Computed values

We ran PBEsol on r2SCAN geometries on a substitutional Y impurity at the Al site in cubic Al3Sc in Pm-3m, #221 (remark: not checked against measurements) and found that its solution energy of Y relative to bulk Y and bulk Al is 1.74 eV. When a C atom (in C6H17N2OZr; bonded to 3 H and C; one of 2 alike) of the adsorbed product of the step O-Zr(NEtMe)3* + H2O → O-Zr(NEtMe)2(OH)* + HNEtMe (earlier: Zr(NEtMe)4 binds at O-H and loses NEtMe as HNEtMe) on hydroxylated h-La2O3(0001) with 10.0 OH nm⁻² (surface coverage 0.83 nm⁻²) is calculated with r2SCAN+rVV10 (remark: one of several forms of this termination; the surface is metastable, as it has a lower form; the product may have lower forms), the d(C–H) is 1.09 Å, the bond distance R(C–C) is 1.53 Å and the Δz above the uppermost heavy atom of the adsorbate-free surface is 4.0 Å. When a single Ta adatom at an A step (with a square microfacet) of Rh(111) is calculated with transition-state theory on PBEsol (remark: the same calculation in r2SCAN+rVV10 missed its lab check on barriers; the adatom is metastable, as it's lower once it enters or rearranges the surface), the hopping rate per path for step descent at 25 °C is 9e-11 s⁻¹, the hopping rate per path for step descent at 100 °C is 2.8e-06 s⁻¹, the hopping rate per path for step descent at 250 °C is 0.38 s⁻¹ and the hopping rate per path for step descent at 400 °C is 260 s⁻¹. When gaseous WCl5(NCMe) (name: (acetonitrile)pentachlorotungsten) is calculated with r2SCAN-D4//ωB97X-D3(BJ) (remark: not checked against measurements; the ion may have a lower form), the adiabatic electron affinity EA_ad is 2.87 eV. We ran LDA on polar orthorhombic (Pca21) Hf0.5Zr0.5O2 with Si on 3.12% of the cation sites and Ce on 3.12% of the cation sites (stress-free, one quasi-random Hf15Zr15SiCeO64 cell, uniform polarization reversal through the tetragonal structure) (remark: the same calculation in r2SCAN+rVV10 missed its lab check; the tetragonal structure is distorted; real films switch at far lower fields) and found that its theoretical intrinsic coercivity from the steepest slope of the polarization-reversal path, forward is 11.7 MV/cm and its theoretical intrinsic coercivity from the steepest slope of the polarization-reversal path, backward is 9.1 MV/cm. We ran r2SCAN with semicore states on an O atom (bonded to 2 Ga and 1 Zn at 1.82 to 1.96 Å) in amorphous In-Ga-Zn-O (In:Ga:Zn = 1:4:1) (defect-free, melt-quenched sample 7) (remark: such values missed their lab check; a learned potential made the glass) and found that its ¹⁷O quadrupole coupling constant (C_Q) is -4.83 MHz. We ran rev-vdW-DF2 on the reaction Ir(EtCp)(cod)* + O* → Ir(cyclo[C(CHCH3)CHCHCHCH])(cod)* + OH* on Ir(211) precovered with 7.7 O per nm² (1.82 nm² cell, cod: 1,5-cyclooctadiene) (remark: this method missed its lab check on clean surfaces' barriers; the clean surface was searched harder than the layer; it binds differently on the clean surface; the clean surface's cell may differ in width) and found that its change in transition-state energy from the clean surface, with both energies relative to the gas is 2.30 eV. We ran rev-vdW-DF2 on CH3OH on the (321) surface of molybdenum precovered with 5.4 iodine atoms per nm² (cell cross-section 1.11 nm^2) and found that its q_ads (Bader) is -0.04 e, its Δφ on adsorption is -0.43 eV and its ω_max of the adsorbate (harmonic) is 3242 cm⁻¹. When CH3CH(CH3)NCCH2 adsorbed on the Al/Cu-terminated (001) surface of η2-CuAl, indexed with b < c < a is calculated with detailed balance with unit sticking on r2SCAN+rVV10//rev-vdW-DF2 (remark: the same calculation in rev-vdW-DF2 missed its lab check on binding energies), the log10 k_des(200 °C) in s⁻¹ is -9.6, the log10 k_des(300 °C) in s⁻¹ is -4.6 and the log10 k_des(400 °C) in s⁻¹ is -1.1. When the band of the bend of SiH bonded to three Si (2 modes per cell) beside the reacting site before the step SbH3(g) → SbH2* + H* (at two bonded surface atoms (bare Si and bare Si)) on H-terminated Si(110) (apart from the reaction site) (supercell cross-section 1.3 nm²) is calculated with r2SCAN+rVV10, the harmonic band position averaged over modes with intensities as weights is 624 cm⁻¹ and the ω_harm (D in place of H) is 467 cm⁻¹. We ran G0W0@ωB97X-D3(BJ)//ωB97X-D3(BJ) on gaseous Hf(NMe2)3(OiPr) (name: tris(dimethylamido)(isopropoxo)hafnium) (remark: not checked against measurements) and found that its electron binding energy of occupied level 1, numbered downward from the highest with degenerate levels taken together is 8.0 eV, its electron binding energy of occupied level 2, numbered downward from the highest with degenerate levels taken together is 8.2 eV, its electron binding energy of occupied level 3, numbered downward from the highest with degenerate levels taken together is 10.0 eV, its electron binding energy of occupied level 4, numbered downward from the highest with degenerate levels taken together is 11.0 eV, its electron binding energy of occupied level 5, numbered downward from the highest with degenerate levels taken together is 12.8 eV and its electron binding energy of occupied level 6, numbered downward from the highest with degenerate levels taken together is 13.5 eV. We ran PBEsol on HSE06 geometries on a substitutional Fe impurity at the Si site in 3C-SiC (3C polytype, charge +2, spin 1, about Td symmetry, nucleus: C with 1 Fe at 1.91 Å and 3 Si at 1.92 Å, 1.91 Å from the atom with the most spin, mean of 4 alike) (remark: may be spin-contaminated) and found that its ¹³C Fermi contact term a is -6.91 MHz, its ¹³C anisotropic hyperfine parameter b (A∥ = a + 2b) is -2.20 MHz and its site spin magnetisation (Voronoi-cell integration) is -0.003 electrons. When gaseous NCl3 (name: nitrogen trichloride) is calculated with binary-encounter-Bethe (BEB) theory on Hartree-Fock orbitals with an ωB97M-V threshold (remark: this method missed its lab check), the maximum total ionisation cross section by electron impact is 10.6 Å². We ran r2SCAN+rVV10 with HSE06 band edges on a substitutional Ir impurity at the Mg site in tetragonal MgZnSe2 in P-4m2, #115 (atomically ordered alloy) and found that its E_ZPL (electron capture, initial charge +1) is 1.82 eV, its structural relaxation energy after a defect of charge +1 captures an electron is 0.35 eV, its mean phonon energy ħω for electron capture at q = +1 is 23 meV, its lower bound on the Huang–Rhys factor S for electron capture in charge state +1 is 15.0, its classical CC-diagram barrier to nonradiative electron trapping by a defect of charge +1 is 1.57 eV and its spectral width of the emission at room temperature (e⁻ capture, initial q = +1) is 0.33 eV. When a Cl interstitial defect in cubic Zn4SeS3 in P-43m, #215 (atomically ordered alloy) is calculated with HSE06 (remark: a lower state may be missing; the guest may have taken a host atom's site; the host's gap may be too narrow; this method missed its lab check), the transition level ε(+1/-1) measured from the VBM is 1.59 eV and the transition level ε(+1/-1) measured down from the CBM is 1.44 eV. We ran r²SCAN on O trapped at a vacancy of Zr in cubic ZrC in Fm-3m, #225 (O coordination: 5 Zr, host C off-site) (remark: rough, from a coarse k-mesh) and found that its relaxation volume is 1.3 Å³. We ran transition-state theory on RPBE//r2SCAN+rVV10 on the etch step (*N)2SnF2 + HF(g) → (*N)SnF3···*NH (HF adding across the Sn-N back bond; once the site has reacted with 1 HF; Sn in place of the reacting Si atom; the site also has a dative bond to *NH2) on (0001) face of beta-Si3N4 carrying 6.0 NH2 and 6.0 NH groups per square nanometer (supercell cross-section 1.50 nm²) (remark: r2SCAN+rVV10 missed its lab check on barriers) and found that its common logarithm of the rate in s⁻¹ per empty site for crossing the barrier from the gas at 1 Torr and 250 °C is 1.3, its common logarithm of the rate in s⁻¹ per empty site for crossing the barrier from the gas at 1 Torr and 600 °C is 1.6, its log10 of the rate constant in s⁻¹ for reaction from the adsorbed state at 25 °C is 3.5, its log10 of the rate constant in s⁻¹ for reaction from the adsorbed state at 250 °C is 7.3 and its log10 of the rate constant in s⁻¹ for reaction from the adsorbed state at 600 °C is 9.4. When H out-diffusion at the Mo/Si-terminated (110) face of tetragonal MoSi2 (5 H adatoms per cell (9.3 per nm²), the least tightly bound one going from its lowest-energy absorbed state 2.15–4.3 Å deep to the lowest-energy one up to 2.15 Å deep, the rest staying on the surface) is calculated with r2SCAN+rVV10 on rescaled rev-vdW-DF2 geometries (remark: not checked against measurements), the zero-point-exclusive overall barrier height is 0.44 eV. When an N vacancy near the interface of amorphous Al2O3 on amorphous Si3N4 (1.2 Å into the amorphous Si3N4 from interface 2, at a site bonded to 3 Si) is calculated with HSE06 (remark: one site in one model; the defect moves or rebonds away from this site), the total spin moment in charge state 0 is 1 Bohr magnetons, the shortest distance between Si atoms on opposite sides of the vacancy, charge state 0 is 2.72 Å and the largest local magnetic moment by Hirshfeld analysis, on Si, charge state 0 is 0.29 Bohr magnetons. We ran DD-PBE0 on HSE06 geometries on a substitutional Os impurity at the Hf site in m-HfO2 (-1 charge state, S = 1/2, symmetry close to C1) and found that its N↑ − N↓ summed over all Hf atoms is 0.01 electrons, its N↑ − N↓ summed over all O atoms is 0.17 electrons and its N↑ − N↓ summed over all Os atoms is 0.81 electrons. We ran r²SCAN on Co on Sn's site in rutile SnO2 in P42/mnm (net spin 1 μB at charge 0 and 2 μB at charge -1, in a metastable form at charge -1) (remark: a lower electronic state was found; such energies were too low in their lab check) and found that its E_opt (vertical), electron photoionization to the conduction band from charge -1 is 1.13 eV and its vertical transition energy for radiative hole capture, initial charge state -1 is 0.65 eV. When *CH3N(CH3)CH2CH2N → *CH3N(CH2)CH2CH2N + *H on Ni2Al3(10-11) (Al-terminated) is calculated with harmonic transition-state theory on r2SCAN+rVV10//rev-vdW-DF2 (remark: the same calculation in rev-vdW-DF2 missed its lab check on barriers), the base-10 logarithm of the forward reaction rate constant in s⁻¹ at 200 °C is 0.3, the base-10 logarithm of the forward reaction rate constant in s⁻¹ at 300 °C is 2.5, the base-10 logarithm of the forward reaction rate constant in s⁻¹ at 400 °C is 4.1 and the log10 of the reverse reaction rate per site in s⁻¹ at unit coverages and 300 °C is -4.7. When a Zn atom (bonded to 5 O; 2.81 Å from the defect) at interstitial H (charge +1; as a hydroxyl; nearest metals In at 2.7 Å, In at 2.8 Å, Zn at 2.8 Å, Zn at 2.8 Å and Ga at 3.1 Å) in amorphous In-Ga-Zn-O (In:Ga:Zn = 2:1:3) is calculated with LAK on r2SCAN geometries (remark: such values missed their lab check; a learned potential made the glass; includes a lasting rearrangement of the glass), the zinc-67 quadrupolar coupling C_Q is -24.3 MHz. We ran HISS on a substitutional Rh impurity at the Ti site in rutile (TiO2) (magnetic moment 2 μB in charge state +1 and 1 μB in charge state 0, metastable configuration in charge states +1 and 0) (remark: depends on the cell's size; this method missed its lab check) and found that its transition level ε(+1/0) measured from the VBM is 0.97 eV and its transition level ε(+1/0) measured down from the CBM is 3.19 eV. We ran r²SCAN on an O atom (of a hydroxyl; neighbours Zn at 2.07 Å (which has 4 O), In at 2.15 Å (5 O), In at 2.35 Å (6 O); H at 0.995 Å; 0.99 Å from the defect) at an O vacancy holding two H (charge +2; as one H on metal and a hydroxyl; the missing O was bonded to 2 In and 2 Zn; nearest metals Zn at 1.8 Å, In at 2.4 Å, In at 2.4 Å, Zn at 2.8 Å and Zn at 3.6 Å) in amorphous indium zinc oxide with an atomic In:Zn ratio of 1:5 (remark: not checked against measurements; a learned potential made the glass; without the cell's charged background, about 0.2 eV higher per unit of positive charge; with the core hole its sign may differ) and found that its ΔE_B(O 1s, initial state) with respect to the pristine-film O average is 1.38 eV and its initial-state ΔBE(O 1s) vs. the same atom without the defect is 1.84 eV. When thermal ALD of W on W(110) from WO2Cl2, then (CH3)2NNH2 (doses: 10 Pa for 2 s then 100 Pa for 10 s, with 5 s purges) is calculated with a mean-field microkinetic model on rev-vdW-DF2 (worse than guessing on published processes) (remark: this model missed its lab check; saturation is unsure, as dense layers rebuild the surface; no growth of W; that may be false, as this functional puts deposition too far uphill), the net W loading per cycle at T = 100 °C is 0.00 atoms/nm², the net W loading per cycle at T = 200 °C is 0.00 atoms/nm², the net W loading per cycle at T = 300 °C is 0.00 atoms/nm² and the net W loading per cycle at T = 400 °C is 0.00 atoms/nm². When an O vacancy with 2 N in place of 2 O beside it near the interface of amorphous HfO2 on monolayer WS2 (1.1 Å into the a-HfO2 from interface 1) is calculated with HSE06+D3(BJ) (remark: one site in one model; involves a charge at which two N have bonded as N2 or its anion; the defect moves or rebonds away from this site), the total spin moment in charge state +6 is 0.00 Bohr magnetons. We ran r²SCAN on a free-standing 1.13 nm thick (10-11) film of TaSi2 in P6222 (29 atomic layers, both faces Si-terminated and cut 0.67 Å above the next Si layer) (remark: not checked against measurements) and found that its per-atom excess energy E_exc vs. bulk (0 K, extra atoms vs. diamond Si) is 0.338 eV/atom and its surface energy per nominal area at 0 K (excess atoms referenced to diamond-cubic Si) is 2.11 J/m². We ran ωB97M-V/SMD//B3LYP-D4 on the second saddle point along the reaction path for In–N bond rupture by HF in water-solvated In(NH2)2(NH3)-NHIn(NH2)2(NH3) (cluster model for InN) (3 further explicit waters, etchant at 1 mol/L, a path on which the metal first binds the new group; at this point: In-N breaks) and found that its In-N Wiberg bond order (bond to the leaving group) is 0.10, its IAO-derived charge of the indium center is 1.50 e and its IAO charge q(N) of the leaving atom is -1.06 e. When the Hf–vacancy complex (Hf_Al–v_O) in rhombohedral LaAlO3 in R-3c, #167 (global-minimum configuration found for each charge state) is calculated with DD-r2SCAN (remark: rough, as the host's stress is far from linear; not checked against measurements), the relaxation volume (charge state +1, electron reservoir at the VBM) is 12.5 Å³, the ΔV_rel (q = +1, E_F = E_C) is 11.1 Å³, the sensitivity of the defect formation energy to biaxial tensile strain in the (001) plane, charge state +1, electron chemical potential at the VBM is -263 meV/%, the rate of change of the formation energy with uniaxial-stress tensile strain along [100], q = +1, Fermi energy at the valence band edge, lowest value over orientations is -89 meV/% and the max ∂E_form/∂ε for [100] uniaxial stress, tension positive, maximum taken over orientations, charge state q = +1, ε_F = VBM is -46 meV/%. When Zr migration by the vacancy mechanism in NiAl in Pm-3m (starting from Zr on Ni's site and a vacancy of Ni, whose lowest pair has Zr moved to Al's site, rich limits set by the pure elements or spontaneous vacancies, ignoring other compounds) is calculated with r²SCAN (remark: this method missed its lab check; an upper bound; diffusion in real samples may be far faster), the activation energy of diffusion with equilibrium vacancies, Ni-rich is 3.38 eV and the activation energy of diffusion with equilibrium vacancies, Al-rich is 2.32 eV. We ran PBE0-D3(BJ)/SMD//B3LYP-D4 with no outer waters on the aqueous half-reaction [GeF2(OH)3]⁻ + 2 H⁺ + 2 e⁻ ⇌ [GeF2(OH)]⁻ + 2 H2O (remark: the same calculation in ωB97M-V/SMD missed its lab check; the method's mean absolute error on like measurements is 0.38 V) and found that its standard reduction potential vs. SHE is -0.13 V.